Computed values

Calculations on the Vac$_{Zr}$-Nb$_{Zr}$ complex in monoclinic ZrO$_2$ (space group P2$_1$/c) (charge -3) with DFT-r2SCAN (remark: such values missed their lab check, which had only other elements) yield an initial-state Zr 3d binding-energy shift from the perfect crystal (one atom 3.3 Å from the defect's centre) of -0.44 eV, an initial-state Zr 3d binding-energy shift from the perfect crystal (one atom 3.6 Å from the defect's centre) of -0.84 eV, an initial-state Zr 3d binding-energy shift from the perfect crystal (one atom 4.3 Å from the defect's centre) of -0.75 eV and an initial-state Zr 3d binding-energy shift from the perfect crystal (one atom 4.5 Å from the defect's centre) of -0.53 eV.